{"compound": "Br₂CaCl₄SbTl", "space_group": "C2, No. 5", "system": "+1.5% uniaxial strain along [001]", "method": "DD-r²SCANH", "calculated minimum direct band gap [eV]": 4.952}
{"compound": "chalcopyrite AgGaS2", "space_group": "I-42d", "method": "HSE06", "calculated minimum direct band gap [eV]": 2.281, "experiment": "band gap 2.62 eV (298 K)"}
{"compound": "K2CdZrO4", "space_group": "I-4", "method": "HSE06", "remark": "doubtful: it relaxed to a cell whose proportions differ from the given one's by over 8%", "calculated minimum direct band gap [eV]": 4.561}
{"compound": "1T-HfS2", "space_group": "P-3m1", "method": "rev-vdW-DF2", "calculated minimum direct band gap [eV]": 1.834}
{"compound": "zinc-blende AlP", "space_group": "F-43m", "method": "r²SCANh", "calculated minimum direct band gap [eV]": 4.445, "experiment": "smallest direct gap 3.62 eV (zincblende, 298 K)"}
{"compound": "antifluorite GeMg₂", "space_group": "Fm3̄m, No. 225", "method": "TASK", "calculated minimum direct band gap [eV]": 2.743, "experiment": "smallest direct gap 1.64 eV (antifluorite, E0 transition at k = 0, tentative assignment, electroreflectance)"}
{"compound": "Ag₂Ga₂GeO₆", "space_group": "C2/m, No. 12", "method": "HSE06", "calculated minimum direct band gap [eV]": 2.517}
{"compound": "AgGeP", "space_group": "R3m, No. 160", "method": "r²SCANh", "calculated minimum direct band gap [eV]": 1.967}
{"compound": "InAl4P4As", "space_group": "R3m", "system": "-1% uniaxial strain along [1-100]", "method": "PBEsol", "calculated minimum direct band gap [eV]": 1.893}
{"compound": "Sn2Ge2Se3Te", "space_group": "Pm", "method": "r²SCAN+rVV10", "calculated minimum direct band gap [eV]": 0.759}
{"compound": "Al3P2As", "space_group": "P-4m2", "system": "at 2 GPa", "method": "r2SCAN", "calculated minimum direct band gap [eV]": 1.716}
{"compound": "ZnAl4P4S", "space_group": "R3m", "method": "DD-PBE0", "calculated minimum direct band gap [eV]": 3.171}